First-principles data

r2SCAN meta-GGA gives Ru2NiCuAl2 (space group P4mm) (+1% uniaxial strain along [100], other dimensions held) a mean distance to the nearest neighbour of 2.535 Å, a shortest distance from Ni to its first shell of neighbours of 2.475 Å and a longest distance from Ni to its first shell of neighbours of 2.988 Å.
r2SCAN meta-GGA gives BaZnCdGa2 (space group Imm2) (on the lattice of BaZnInGa2) a mean distance to the nearest neighbour of 2.849 Å and a mean distance from the Cd site to its 4 nearest neighbours of 2.747 Å.
r2SCAN meta-GGA predicts that Mg5Zr3 (space group #139) (-4.5% biaxial strain in the (001) plane, other dimensions held) has a mean distance to the nearest neighbour of 2.941 Å, a shortest distance from Zr to its first shell of neighbours of 2.933 Å and a longest distance from Zr to its first shell of neighbours of 3.340 Å.
DFT (PBEsol) gives AsFeHf (space group #189) (on the lattice of NbFeAs) a mean distance to the nearest neighbour of 2.457 Å and a mean distance from the Hf site to its 15 nearest neighbours of 2.884 Å.
r2SCAN meta-GGA predicts that As2Cu3La (space group #164) (on the lattice of LaCu3P2) has a mean distance to the nearest neighbour of 2.518 Å and a mean distance from the As site to its 10 nearest neighbours of 2.712 Å.
r2SCAN+rVV10 gives HfNbSe2Te2 (space group #12) (+1% biaxial strain in the (100) plane, other dimensions held) a mean distance to the nearest neighbour of 2.702 Å, a shortest distance from Nb to its first shell of neighbours of 2.638 Å and a longest distance from Nb to its first shell of neighbours of 2.817 Å.
HSE06 hybrid DFT gives Cs2S2Se (space group #36) (-3% uniaxial strain along [001], other dimensions held) a mean distance to the nearest neighbour of 2.741 Å, a shortest distance from S to its first shell of neighbours of 2.214 Å and a longest distance from S to its first shell of neighbours of 2.214 Å.
r2SCAN meta-GGA gives Al8CN4S2Si (space group #38) (-4.5% uniaxial strain along [100], other dimensions held) a mean distance to the nearest neighbour of 1.981 Å, a shortest distance from Si to its first shell of neighbours of 2.254 Å and a longest distance from Si to its first shell of neighbours of 2.258 Å.
HSE06 hybrid DFT predicts that CdHgS2 (space group #33) (+1.5% biaxial strain in the (001) plane, other dimensions held) has a mean distance to the nearest neighbour of 2.577 Å, a shortest distance from Hg to its first shell of neighbours of 2.586 Å and a longest distance from Hg to its first shell of neighbours of 2.595 Å.
r2SCAN meta-GGA gives BaCuTe2 (space group #129) (+1% biaxial strain in the (001) plane, other dimensions held) a mean distance to the nearest neighbour of 2.846 Å, a shortest distance from Cu to its first shell of neighbours of 2.559 Å and a longest distance from Cu to its first shell of neighbours of 2.729 Å.
r2SCAN meta-GGA predicts that Ni3Si (space group #225) (on the lattice of Fe3Si) has a mean distance to the nearest neighbour of 2.436 Å and a mean distance from the Ni site to its 8 nearest neighbours of 2.436 Å.
r2SCAN meta-GGA predicts that CoTa (space group #123) (on the lattice of TaPd) has a mean distance to the nearest neighbour of 2.798 Å and a mean distance from the Co site to its 12 nearest neighbours of 2.832 Å.
HSE06+D3 predicts that C14H14N4O6 (space group #2) (+2.4% uniaxial strain along [010], other dimensions held) has a mean distance to the nearest neighbour of 1.135 Å, a shortest distance from O to its first shell of neighbours of 1.239 Å and a longest distance from O to its first shell of neighbours of 1.268 Å.
r2SCAN meta-GGA predicts that LuCuBi2 (space group P4/nmm) (on the lattice of LuCuSb2) has a mean distance to the nearest neighbour of 2.869 Å and a mean distance from the Bi site to its first shell of neighbours of 2.990 Å.
r2SCAN meta-GGA predicts that Ge3Hf4SiTi2 (space group #38) (+2.4% uniaxial strain along [100], other dimensions held) has a mean distance to the nearest neighbour of 2.639 Å, a shortest distance from Ge to its first shell of neighbours of 2.529 Å and a longest distance from Ge to its first shell of neighbours of 2.871 Å.
r2SCAN meta-GGA gives MoP2 (space group #36) (+1.5% uniaxial strain along [100], other dimensions held) a mean distance to the nearest neighbour of 2.274 Å, a shortest distance from P to its first shell of neighbours of 2.163 Å and a longest distance from P to its first shell of neighbours of 2.163 Å.
DFT (PBEsol) predicts that Sn3Zn2SeTe4 (space group R3m) (on the lattice of Pb3Zn2SeTe4) has a mean distance to the nearest neighbour of 2.905 Å and a mean distance from the Sn site to its 6 nearest neighbours of 3.107 Å.
HSE06 hybrid DFT predicts that CsCuF6 (space group #148) (+1.5% biaxial strain in the (10-10) plane, other dimensions held) has a mean distance to the nearest neighbour of 1.933 Å, a shortest distance from F to its first shell of neighbours of 1.752 Å and a longest distance from F to its first shell of neighbours of 1.753 Å.
r2SCAN meta-GGA gives BaCdPCl (space group R3m) (on the lattice of BaSrPCl) a mean distance to the nearest neighbour of 2.871 Å and a mean distance from the Cd site to its 6 nearest neighbours of 3.182 Å.
r2SCAN meta-GGA gives Ga2Rh (space group #225) (on the lattice of RhSn2) a mean distance to the nearest neighbour of 2.750 Å and a mean distance from the Ga site to its 4 nearest neighbours of 2.750 Å.
r2SCAN meta-GGA predicts that AsCu3S3Se (space group #8) (-2.25% biaxial strain in the (010) plane, other dimensions held) has a mean distance to the nearest neighbour of 2.246 Å, a shortest distance from S to its first shell of neighbours of 2.225 Å and a longest distance from S to its first shell of neighbours of 2.270 Å.
r2SCAN meta-GGA predicts that CoGePtSi (space group #26) (+5.4% shear strain between [001] and [100]) has a mean distance to the nearest neighbour of 2.333 Å, a shortest distance from Co to its first shell of neighbours of 2.286 Å and a longest distance from Co to its first shell of neighbours of 2.926 Å.
DFT (PBEsol) predicts that Mo2S4V (space group #12) (+2.4% uniaxial strain along [001], other dimensions held) has a mean distance to the nearest neighbour of 2.379 Å, a shortest distance from S to its first shell of neighbours of 2.365 Å and a longest distance from S to its first shell of neighbours of 2.595 Å.
r2SCAN meta-GGA gives GaN6Sc5 (space group #123) (on the lattice of Sc5InN6) a mean distance to the nearest neighbour of 2.226 Å and a mean distance from the Ga site to its 6 nearest neighbours of 2.241 Å.
r2SCAN meta-GGA gives S5SrY4 (space group #166) (on the lattice of SrY4Se5) a mean distance to the nearest neighbour of 2.893 Å and a mean distance from the S site to its 6 nearest neighbours of 2.928 Å.
r2SCAN meta-GGA gives AsTa (space group #109) (+1.8% shear strain between [110] and [001]) a mean distance to the nearest neighbour of 2.602 Å, a shortest distance from Ta to its first shell of neighbours of 2.602 Å and a longest distance from Ta to its first shell of neighbours of 2.623 Å.
rev-vdW-DF2 gives CdO4SnZn2 (space group #44) (on the lattice of MgSnZn2O4) a mean distance to the nearest neighbour of 2.055 Å and a mean distance from the Cd site to its 4 nearest neighbours of 2.244 Å.
HSE06 hybrid DFT predicts that PbSSeZn (space group #186) (on the lattice of HgZnSSe) has a mean distance to the nearest neighbour of 2.394 Å and a mean distance from the Pb site to its 4 nearest neighbours of 2.706 Å.
r2SCAN meta-GGA gives Au3In (space group #59) (+2.25% shear strain between [010] and [100]) a mean distance to the nearest neighbour of 2.893 Å, a shortest distance from In to its first shell of neighbours of 2.886 Å and a longest distance from In to its first shell of neighbours of 3.037 Å.
r2SCAN+D3(BJ) gives Se4TaTe2Ti2 (space group #156) (+2% biaxial strain in the (0001) plane, other dimensions held) a mean distance to the nearest neighbour of 2.669 Å, a shortest distance from Ti to its first shell of neighbours of 2.606 Å and a longest distance from Ti to its first shell of neighbours of 2.617 Å.
r2SCAN meta-GGA predicts that MgO3Sn2 (space group #156) (on the lattice of MgZn2O3) has a mean distance to the nearest neighbour of 1.988 Å and a mean distance from the Sn site to its 4 nearest neighbours of 2.152 Å.
r2SCAN meta-GGA gives Sc4IrNi2Zn (space group R-3m) (-1.5% uniaxial strain along [1-100], other dimensions held) a mean distance to the nearest neighbour of 2.733 Å, a shortest distance from Sc to its first shell of neighbours of 2.724 Å and a longest distance from Sc to its first shell of neighbours of 3.283 Å.